crystal & case & functional & remark & result \\
\hline
P4/nmm BiOF(001) on Fm-3m Cs2PtCl6(100) & - & r2SCAN+rVV10 & - & work of separation 0.18 J/m2; shortest film–substrate distance 3.16 Å; interface dipole 0.11 eV \\
P-4m2 InGaAs2(112) [zincblende (110)] on I-42d CdGeAs2(110), fit 3 & - & r2SCAN+rVV10 & - & work of separation 1.40 J/m2; shortest cross-interface distance d_min 2.43 Å; interface dipole -0.03 eV \\
Zr in place of Co at the interface of CoSi2(111) on Si(111), type B & 1.95×10¹⁴ per cm² & HSE06 hybrid DFT & another sort of site lies lower; the contact is strongly strained; a lone dopant may differ; an idealized interface; the same calculation in r2SCAN failed its lab check & segregation energy from bulk CoSi₂ 0.81 eV \\
I4/mmm Sr₃Ti₂O₇(001) contacted by Fm3̄m La(100) & - & r2SCAN+rVV10 with HSE06 band edges & this method failed a lab check: a barrier's change between two metals on one substrate & barrier height ΦBn 0.06 eV; barrier height ΦBp 3.39 eV \\
amorphous Sn0.9Zr0.1O2 on monolayer MoSe2 & - & r2SCAN meta-GGA & a learned potential made the glass; this method failed its lab check & volumetric mass density of the gate dielectric 5.885 g/cm3; high-frequency dielectric constant of the insulator 3.958 \\
F4̄3m AlAs(110) on top of I4̄2d CuInSe₂(110) & - & r2SCAN+rVV10 with HSE06 band edges & this method missed its lab check & conduction band offset (AlAs relative to CuInSe₂) 0.95 eV \\
Pm3̄m TbHg(110)/F4̄3m DyNiSb(110) interface & - & r2SCAN+rVV10 & - & shortest film–substrate distance 2.74 Å; interface dipole 0.13 eV \\
amorphous SiO₂/predominantly crystalline HfO₂ with an oxide layer of 50% calcium and 50% dysprosium & - & r2SCAN meta-GGA & a learned potential made the glass & Vt shift -0.680 V; additional thickness 2.284 Å; energy relative to the crystalline oxide, normalised per cation -0.346 eV \\